First-principles data

Calculations on the reaction Hf(dmpe)* + 4 Cl* → Hf vacancy + HfCl4(dmpe)(g) (dmpe = 1,2-bis(dimethylphosphino)ethane) at a top Hf atom (originally bonded to 4 O and 3 Cl) on Cl-terminated (-111) surface of monoclinic HfO2 with 9.2 Cl atoms per nm² (simulation cell with a 1.31 nm² cross-section parallel to the surface) with RPBE//r²SCAN+rVV10 (remark: not checked against measurements; includes the strain of a crowded layer; may include a rearrangement of the surface) yield a desorption energy of the volatile etch product of -0.67 eV.
Calculations on the reaction Hf(NH2)* + 3 F* → Hf vacancy + HfF3(NH2)(g) at a top Hf atom (originally bonded to 6 F) on HfF4(100) (simulation cell with a 1.52 nm² cross-section parallel to the surface) with ωB97M-V//r²SCAN+rVV10 (remark: not checked against measurements) yield a desorption energy of the volatile etch product of 4.12 eV.
With RPBE//r²SCAN+rVV10, we obtain for the reaction Sc(CH3CN)2* + 3 F* → Sc vacancy + ScF3(CH3CN)2(g) at a top Sc atom (originally bonded to 5 F) on ScF3(100), fivefold site (simulation cell with a 1.62 nm² cross-section parallel to the surface) (remark: not checked against measurements; a state may be metastable; includes a rearrangement of the surface; the vacancy's form may be peculiar to r2SCAN+rVV10) a desorption energy of the volatile etch product of 3.69 eV.
Calculations on the reaction Pd(PEt3)2* + 2 Cl* → Pd vacancy + PdCl2(PEt3)2(g) at a top Pd atom (originally bonded to 4 Cl) on (110) face of alpha-PdCl2 (simulation cell with a 1.55 nm² cross-section parallel to the surface) with HSE06-D3(BJ)//r²SCAN+rVV10 (remark: not checked against measurements) yield a desorption energy of the volatile etch product of 3.83 eV.
With r²SCAN+rVV10, we obtain for the reaction Co(hfac)2* → Co vacancy + Co(hfac)2(g) at a top Co atom (originally bonded to 5 F) on CoF2(110) (simulation cell with a 1.25 nm² cross-section parallel to the surface) (remark: not checked against measurements; another spin state is close in energy) a desorption energy of the volatile etch product of 3.32 eV.
With r²SCAN+rVV10, we obtain for the reaction YBr* + 2 F* → Y vacancy + YF2Br(g) at a top Y atom (originally bonded to 8 F) on YF3(010) (simulation cell with a 1.66 nm² cross-section parallel to the surface) (remark: not checked against measurements) a desorption energy of the volatile etch product of 6.43 eV.
With rev-vdW-DF2//r²SCAN+rVV10, we obtain for the reaction Al(HCOO)* + 2 F* → Al vacancy + AlF2(HCOO)(g) at a top Al atom (originally bonded to 6 F) on (01-12) surface of α-AlF3 at its hexacoordinate site (simulation cell with a 1.92 nm² cross-section parallel to the surface) (remark: not checked against measurements) a desorption energy of the volatile etch product of 5.53 eV.
Calculations on the reaction Sn(OH)4* → Sn vacancy + Sn(OH)4(g) at a top Sn atom (originally bonded to 6 F) on SnF4(001) (simulation cell with a 1.65 nm² cross-section parallel to the surface) with rev-vdW-DF2//r²SCAN+rVV10 (remark: not checked against measurements; a state is an ion pair, not a neutral adsorbed molecule) yield a desorption energy of the volatile etch product of 4.75 eV.
Calculations on the reaction In(OiPr)3* → In vacancy + In(OiPr)3(g) at a top In atom (originally bonded to 6 F) on InF3(01-12) (1.17 nm² cell) with ωB97M-V//r²SCAN+rVV10 (remark: not checked against measurements; a state may be metastable) yield a desorption energy of the volatile etch product of 5.09 eV.
Calculations on the reaction Zr(OH)2* + 2 F* → Zr vacancy + ZrF2(OH)2(g) at a top Zr atom (originally bonded to 6 F; already out on the surface, 6.4 Å from its lattice site) on fluorinated m-ZrO2(-111) with 18.0 F/nm² (surface: rebuilt, cell area: 1.33 nm²) with rev-vdW-DF2//r²SCAN+rVV10 (remark: not checked against measurements; a state may be metastable; includes a rearrangement of the surface; the surface has many rebuilt forms, and lower ones may exist; the surface is metastable, as it has a lower form) yield a desorption energy of the volatile etch product of 2.39 eV.
With HSE06-D3(BJ)//r²SCAN+rVV10, we obtain for the reaction Zr(en)* + 4 F* → Zr vacancy + ZrF4(en)(g) (en = ethylenediamine) at a top Zr atom (originally bonded to 6 F) on β-ZrF4 (100) surface (simulation cell with a 1.54 nm² cross-section parallel to the surface) (remark: not checked against measurements) a desorption energy of the volatile etch product of 3.97 eV.
Calculations on the reaction Cu(acnac)2* + 2 H* (on O) → Cu vacancy holding 2 H + Cu(acnac)2(g) (acnac = 4-iminopent-2-en-2-olate) at a top Cu atom (originally bonded to 3 O) on bare CuO(111) surface (simulation cell with a 1.39 nm² cross-section parallel to the surface) with r²SCAN+rVV10 (remark: not checked against measurements; a state may be metastable; another spin state is close in energy; includes a change of distant moments; its electronic state is in doubt; r2SCAN+rVV10 distorts this crystal's cell) yield a desorption energy of the volatile etch product of 2.58 eV.
With r²SCAN+rVV10, we obtain for the reaction Co(acac)2* → Co(acac)2(g) at the added Co atom (originally bonded to 4 Cl) on CoCl2(10-14) with a single CoCl2 unit added (simulation cell with a 1.49 nm² cross-section parallel to the surface) (remark: not checked against measurements; another spin state is close in energy) a desorption energy of the volatile etch product of 1.52 eV.
With rev-vdW-DF2//r²SCAN+rVV10, we obtain for the reaction Zn(N2H4)* + 2 F* → Zn vacancy + ZnF2(N2H4)(g) at a top Zn atom (originally bonded to 5 F) on ZnF2(110) (simulation cell with a 1.65 nm² cross-section parallel to the surface) (remark: not checked against measurements) a desorption energy of the volatile etch product of 4.25 eV.
With HSE06-D3(BJ)//r²SCAN+rVV10, we obtain for the reaction Cu(NMe3)* + Cl* → Cu vacancy + CuCl(NMe3)(g) at a top Cu atom (originally bonded to 3 Cl) on CuCl(110) (1.60 nm² cell) (remark: not checked against measurements; the whole slab distorted, so it may not be the real surface) a desorption energy of the volatile etch product of 1.96 eV.
With r²SCAN+rVV10, we obtain for the reaction Al(SCH3)3* + 3 H* (on O) → Al vacancy holding 3 H + Al(SCH3)3(g) at a top Al atom (originally bonded to 3 O) on bare (0001) face of alpha-phase Al2O3 (simulation cell with a 1.37 nm² cross-section parallel to the surface) (remark: not checked against measurements) a desorption energy of the volatile etch product of 6.59 eV.